Simulation summary

orthorhombic SbTaN2O (Fmmm, orthorhombic) was studied in PBEsol (remark: doubtful: the gap is so narrow that the bands may be inverted), where its hole conductivity effective mass (directional harmonic mean) equals 0.127 m_0.
Within LAK, monoclinic TiC3O8 (C2/m, monoclinic) (remark: doubtful) is found to have a hole conductivity effective mass (directional harmonic mean) of 0.696 m_0.
orthorhombic ZrGeO4 (zirconium germanate) (Pmn21, orthorhombic) (under biaxial strain of -1.5% in the (100) plane) was studied in LDA, where its hole conductivity effective mass (directional harmonic mean) equals 1.721 m_0.
Within PW91, tetragonal HfGeO4 (hafnium germanate) (P-4m2, tetragonal) (remark: doubtful) is found to have a hole conductivity effective mass (directional harmonic mean) of 1.679 m_0.
Si2N2O (Cmc21) (+3% biaxial strain in the (100) plane, other dimensions held) was studied in PBEsol, where its hole conductivity effective mass (directional harmonic mean) equals 2.179 m_0, its E(ε) − E(0) equals 21.44 meV atom⁻¹ and its half-trace of the in-plane stress tensor (compression negative) equals 9.861 GPa.
Within PBEsol, monoclinic In4AlN5 (C2/m, monoclinic) (under biaxial strain of -2% in the (001) plane) is found to have a hole conductivity effective mass (directional harmonic mean) of 0.494 m_0, an E(ε) − E(0) of 11.43 meV atom⁻¹ and a half-trace of the in-plane stress tensor (compression negative) of -7.881 GPa.
Within LDA, baddeleyite-type TaNO (uniaxially strained by +0.75% along [100]) (remark: doubtful) is found to have a hole conductivity effective mass (directional harmonic mean) of 1.186 m_0.
monoclinic ScGaO3 (C2/m, monoclinic) (strained +1.12% in shear between [001] and [010]) was studied in PBEsol (remark: doubtful), where its hole conductivity effective mass (directional harmonic mean) equals 1.335 m_0.
trigonal Ga3AlAs4 (P3m1, trigonal) was studied in PBE, where its hole conductivity effective mass (directional harmonic mean) equals 0.088 m_0.
orthorhombic Tl2ClI (Amm2, orthorhombic) was studied in LDA, where its hole conductivity effective mass (directional harmonic mean) equals 0.295 m_0.
Within PBEsol, AlInO3 (R-3c) is found to have a hole conductivity effective mass (directional harmonic mean) of 1.997 m_0.
Within TPSS, hexagonal Ba3BPO7 (P63mc, hexagonal) is found to have a hole conductivity effective mass (directional harmonic mean) of 1.943 m_0.